Simulation summary

Calculations on the elementary step HCHO* ⟶ HCO* + H* on a Ru(0001) surface precovered with 1,5-cyclooctadiene at 1.3 nm⁻² (1.59 nm² cell, cod: 1,5-cyclooctadiene) with harmonic transition-state theory on optB88-vdW//rev-vdW-DF2 (remark: the same calculation in rev-vdW-DF2 missed its lab check on clean surfaces' barriers; any barrier to entering the layer is left out) yield a log10(sr) at 300 °C, with sr the reactive sticking coefficient without blocking by the layer of 0.0.

With harmonic transition-state theory on r2SCAN+rVV10//rev-vdW-DF2, we obtain for the reaction SiH3Cl* → SiH2Cl* + H* on Si-terminated IrSi(011) (axes b < a < c) precovered with 10.2 F per nm² (1.57 nm² cell) (remark: the same calculation in rev-vdW-DF2 missed its lab check on clean surfaces' barriers; the layer has a lower arrangement that the search missed; the saddle has no imaginary mode on a rigid slab; the surface itself rearranges; counts from the reactant's rearranged layer; the top may be too high, as its layer is in a higher form than the reactant's; the search may have missed a lower arrangement of the layer; may include a further rebuilding of the surface; any barrier to entering the layer is left out; DFT didn't follow the whole path; may be too fast, as any rise to the separated fragments isn't counted) a log10(sr) at 300 °C, with sr the reactive sticking coefficient without blocking by the layer of -0.3.

With harmonic transition-state theory on RPBE//rev-vdW-DF2, we obtain for the reaction MoCp2Cl2* → MoCp2Cl* + Cl* on Mo(110) precovered with 11.4 Si per nm² (1.75 nm² cell) (remark: may be too fast, as any rise to the separated fragments isn't counted) a base-10 logarithm of the reactive sticking coefficient at 300 °C of -6.7.

With harmonic transition-state theory on optB88-vdW//rev-vdW-DF2, we obtain for the reaction H2O2* → OOH* + H* on Ir(111) precovered with 1.9 hfac per nm² (1.61 nm² cell, hfac: hexafluoroacetylacetonate) (remark: the same calculation in rev-vdW-DF2 missed its lab check on clean surfaces' barriers; the barrier may be far too high, as the path may not begin at the reactant's lowest pose; any barrier to entering the layer is left out; only an estimate, as no saddle converged; may be too fast, as any rise to the separated fragments isn't counted; a reactant or product has no intact minimum; further bonds break past the saddle) a log10(sr) at 300 °C, with sr the reactive sticking coefficient without blocking by the layer of -1.3.

With harmonic transition-state theory on r2SCAN+rVV10//rev-vdW-DF2, we obtain for the reaction Ru(chd)(CO)3* → Ru(cyclo[CH2CHCHCHCHCH])(CO)3* + H* on Al-terminated RuAl(100) precovered with 16.1 H per nm² (1.61 nm² cell, chd: 1,3-cyclohexadiene) (remark: the same calculation in rev-vdW-DF2 missed its lab check on clean surfaces' barriers; any barrier to entering the layer is left out; may be too fast, as any rise to the separated fragments isn't counted) a log10(sr) at 300 °C, with sr the reactive sticking coefficient without blocking by the layer of 0.0.

Calculations on RhCl3* dissociation to RhCl2* + Cl* on C2H5/Rh(111) with 5.0 C2H5 species/nm² (1.01 nm² cell) with harmonic transition-state theory on optB88-vdW//rev-vdW-DF2 (remark: the same calculation in rev-vdW-DF2 missed its lab check on clean surfaces' barriers; no saddle, and the path may rise further; may be too fast, as any rise to the separated fragments isn't counted) yield a log10(sr) at 300 °C, with sr the reactive sticking coefficient without blocking by the layer of 0.0.

With harmonic transition-state theory on RPBE//rev-vdW-DF2, we obtain for the reaction Nb(CH3)3Cl2* → Nb(CH2)(CH3)2Cl2* + H* on Si-terminated NbSi2(10-12) precovered with 9.8 H per nm² (1.53 nm² cell) (remark: the surface itself rearranges; the layer rearranges into a higher form than its reference, and a lower one may exist; may be too fast, as any rise to the separated fragments isn't counted) a log10(sr) at 300 °C, with sr the reactive sticking coefficient without blocking by the layer of -23.7.

Calculations on AlI3* → AlI2* + I* on Al/Ni-terminated NiAl(110) with 3.0 Me-amd per nm² (1.64 nm² cell, Me-amd: N,N'-dimethylacetamidinate) with harmonic transition-state theory on optB88-vdW//rev-vdW-DF2 (remark: the same calculation in rev-vdW-DF2 missed its lab check on clean surfaces' barriers; any barrier to entering the layer is left out; no saddle, as the path falls straight to the products; may be too fast, as any rise to the separated fragments isn't counted) yield a log10(sr) at 300 °C, with sr the reactive sticking coefficient without blocking by the layer of -3.1.

With harmonic transition-state theory on rev-vdW-DF2, we obtain for the reaction Cu(P(CH3)3)(acac)* → Cu(CH3C(O)CHC(CH2)O)(P(CH3)3)* + H* on Al-terminated θ-CuAl2(001) precovered with 2.7 CH3CH(CH2)CH3 per nm² (1.83 nm² cell, acac: acetylacetonate) (remark: this method missed its lab check on clean surfaces' barriers; the surface itself rearranges; the layer rearranges into a higher form than its reference, and a lower one may exist; the search may have missed a lower arrangement of the layer; may be too fast, as any rise to the separated fragments isn't counted) a log10(sr) at 300 °C, with sr the reactive sticking coefficient without blocking by the layer of 0.0.

With harmonic transition-state theory on RPBE//rev-vdW-DF2, we obtain for the reaction RuF5* → RuF4* + F* on Ru/Si-terminated CsCl-type RuSi(110) precovered with 4.1 I per nm² (0.97 nm² cell) (remark: the layer rearranges into a higher form than its reference, and a lower one may exist; no saddle, as the path falls straight to the products; may be too fast, as any rise to the separated fragments isn't counted) a log10(sr) at 300 °C, with sr the reactive sticking coefficient without blocking by the layer of 0.0.

Calculations on the reaction Ni(iPr-dad)2* → Ni(CH3CH(CH3)NCHCHNC(CH3)CH3)(iPr-dad)* + H* on Ni/Si-terminated NiSi(111) precovered with 2.6 H per nm² (1.54 nm² cell, iPr-dad: 1,4-diisopropyl-1,4-diazabutadiene) with harmonic transition-state theory on r2SCAN+rVV10//rev-vdW-DF2 (remark: the same calculation in rev-vdW-DF2 missed its lab check on clean surfaces' barriers; any barrier to entering the layer is left out; may be too fast, as any rise to the separated fragments isn't counted) yield a log10(sr) at 300 °C, with sr the reactive sticking coefficient without blocking by the layer of 0.0.

Calculations on the reaction SiHCl3* → SiCl3* + H* on Si-terminated PtSi(011) (axes b < a < c) precovered with 17.7 Pt per nm² (1.58 nm² cell) with harmonic transition-state theory on RPBE//rev-vdW-DF2 (remark: the saddle is mainly another motion than the bond's breaking; may be too fast, as any rise to the separated fragments isn't counted) yield a base-10 logarithm of the reactive sticking coefficient at 300 °C of -7.1.

With harmonic transition-state theory on r2SCAN+rVV10//rev-vdW-DF2, we obtain for the reaction Ni(CO)4* → Ni(CO)3* + CO* on Ni-terminated δ-Ni2Si(100) (axes b < a < c) precovered with 5.7 CH3 per nm² (1.05 nm² cell) (remark: the same calculation in rev-vdW-DF2 missed its lab check on clean surfaces' barriers; the layer rearranges into a higher form than its reference, and a lower one may exist; the saddle is mainly another motion than the bond's breaking; may be too fast, as any rise to the separated fragments isn't counted) a log10(sr) at 300 °C, with sr the reactive sticking coefficient without blocking by the layer of 0.0.

Calculations on the reaction Co(CO)3(NO)* → Co(CO)3* + NO* on Co/Si-terminated CoSi(100) precovered with 5.1 CH3 per nm² (1.17 nm² cell) with harmonic transition-state theory on r2SCAN+rVV10//rev-vdW-DF2 (remark: the same calculation in rev-vdW-DF2 missed its lab check on clean surfaces' barriers; the barrier may be too high, as the path starts above the reactants' lowest state; the saddle has no imaginary mode on a rigid slab; the surface itself rearranges; the layer rearranges into a higher form than its reference, and a lower one may exist; any barrier to entering the layer is left out; the slab's lower magnetic state isn't used; may be too fast, as any rise to the separated fragments isn't counted; further bonds break past the saddle) yield a log10(sr) at 300 °C, with sr the reactive sticking coefficient without blocking by the layer of 0.0.

Calculations on the reaction SiH2Cl2* → SiH2Cl* + Cl* on Si-terminated C54-TiSi2(111) precovered with 3.7 N(CH3)2 per nm² (1.36 nm² cell) with harmonic transition-state theory on RPBE//rev-vdW-DF2 (remark: the layer rearranges into a higher form than its reference, and a lower one may exist; any barrier to entering the layer is left out) yield a log10(sr) at 300 °C, with sr the reactive sticking coefficient without blocking by the layer of -21.8.

With harmonic transition-state theory on rev-vdW-DF2, we obtain for the reaction MoCl5* → MoCl4* + Cl* on Si-terminated tetragonal MoSi2(112) precovered with 6.5 Cl per nm² (1.24 nm² cell) (remark: this method missed its lab check on clean surfaces' barriers; the barrier may be far too high, as the path may not begin at the reactant's lowest pose; the saddle has no imaginary mode on a rigid slab; the surface itself rearranges; the layer rearranges into a higher form than its reference, and a lower one may exist; may include a further rebuilding of the surface; the saddle is mainly another motion than the bond's breaking; may be too fast, as any rise to the separated fragments isn't counted; further bonds break past the saddle) a log10(sr) at 300 °C, with sr the reactive sticking coefficient without blocking by the layer of -11.6.

With harmonic transition-state theory on RPBE//rev-vdW-DF2, we obtain for the reaction AlI3* → AlI2* + I* on Al-terminated Al3Ti(110) precovered with 6.4 I per nm² (1.4 nm² cell) (remark: the layer has a lower arrangement that the search missed; the surface itself rearranges; the layer rearranges into a higher form than its reference, and a lower one may exist; only an estimate, as no saddle converged; may be too fast, as any rise to the separated fragments isn't counted) a log10(sr) at 300 °C, with sr the reactive sticking coefficient without blocking by the layer of -37.9.

With harmonic transition-state theory on optB88-vdW//rev-vdW-DF2, we obtain for the surface reaction SiH2I2* → SiHI2* + H* on silicon-terminated CoSi2(111) precovered with 1.8 PF3/nm² (1.12 nm² cell) (remark: the same calculation in rev-vdW-DF2 missed its lab check on clean surfaces' barriers; any barrier to entering the layer is left out) a log10(sr) at 300 °C, with sr the reactive sticking coefficient without blocking by the layer of -2.3.